{"formula": "Rb2Se(111) (Fm-3m)/LiF(100) (Fm-3m) junction", "xc": "r2SCAN+rVV10 with HSE06 band edges", "valence offset (film less substrate) [eV]": 5.61, "conduction offset (film less substrate) [eV]": -3.61}
{"formula": "ThTe(110) (Pm-3m) on top of As2Se3(010) (P21/c)", "xc": "r2SCAN+rVV10", "shortest distance across [Å]": 2.74, "interface dipole [eV]": -2.10}
{"formula": "LaCu2(0001) (P6/mmm) on top of NbRh3(100) (Pm-3m), lattice match 4", "xc": "r2SCAN+rVV10", "work of separation [J/m²]": 3.83, "shortest distance across [Å]": 2.40, "contact potential [eV]": -0.288}
{"formula": "Sr3As4(110) (Fdd2) on top of ZnS(100) (F-43m)", "xc": "r2SCAN+rVV10", "work of separation [J/m²]": 0.847, "shortest distance across [Å]": 2.34, "interface dipole [eV]": -1.16}
{"formula": "P63/mmc Hf(0001) on Pmc21 AlInN2(010) [wurtzite (10-10)]", "xc": "r2SCAN+rVV10 with HSE06 band edges", "remark": "this method failed a lab check: a barrier's change between two metals on one substrate", "electron barrier [eV]": 0.740, "hole barrier [eV]": 1.78}
{"formula": "Nb5Al2C3", "sg": "R-3m", "xc": "DFT (r2SCAN)", "net moment [μB per atom]": 0.00}
{"formula": "Fm-3m Ag(111) on Immm Li2PdO2(011)", "xc": "r2SCAN+rVV10", "remark": "this method failed a lab check: work of separation", "work of separation [J/m²]": 0.802}
{"formula": "Cu(110) (Fm-3m) on top of RhF3(10-14) (R-3c)", "xc": "r2SCAN+rVV10", "remark": "this method failed a lab check: work of separation", "work of separation [J/m²]": 2.22}
{"formula": "Se dissolved in Cu", "xc": "DFT (r2SCAN)", "slope of the stacking-fault energy [mJ/m² per at.%]": -9.56, "stacking-fault energy of the pure metal [mJ/m²]": 51.1, "volume added per dissolved atom [Å³]": 7.65}
{"formula": "Bi bilayer", "xc": "r2SCAN+rVV10", "work of separation [J/m²]": 0.383, "shear stiffness [GPa/nm]": 39.3, "gap between the layers' outermost nuclei [Å]": 2.66}
{"formula": "Ru(0001) in contact with LaOBr(001)", "xc": "r2SCAN+rVV10", "spacing [Å]": 2.61}
{"formula": "Ge/Si0.1875Ge0.8125 on Si0.03125Ge0.96875(001)", "xc": "HSE06 + spin-orbit coupling", "electron barrier from the first layer into the second [eV]": -0.00598, "hole barrier from the first layer into the second [eV]": 0.131, "computed first layer's gap [eV]": 0.714, "computed second layer's gap [eV]": 0.839}
{"formula": "CaO(100) (Fm-3m)/Ca4As2O(001) (I4/mmm) junction", "xc": "r2SCAN+rVV10 with HSE06 band edges", "valence offset (film less substrate) [eV]": -2.49, "conduction offset (film less substrate) [eV]": 0.961}
{"formula": "Cu2SnTe3(010) (Imm2) on top of AgInS2(103) (I-42d), lattice match 3", "xc": "r2SCAN+rVV10", "shortest distance across [Å]": 2.23, "interface dipole [eV]": -1.61}
{"formula": "InSb/InxAl1−xSb (x = 0.625) heterostructure (substrate: InSb(001))", "xc": "HSE06 + spin-orbit coupling", "electron barrier from the first layer into the second [eV]": 0.378, "hole barrier from the first layer into the second [eV]": 0.0730, "computed first layer's gap [eV]": 0.0771, "computed second layer's gap [eV]": 0.528}
{"formula": "P42/nmc HfO2(101) on Fm-3m SrF2(111)", "xc": "r2SCAN+rVV10", "work of separation [J/m²]": 0.953, "shortest distance across [Å]": 2.08, "interface dipole [eV]": 1.55}